DFT results

ωB97M-V//ωB97X-D3(BJ) gives gaseous Cr(C2H4)(CO)5⁻ (in loosely held pieces, anion of: pentacarbonyl(ethylene)chromium) a ground-state 2S + 1 value of 2.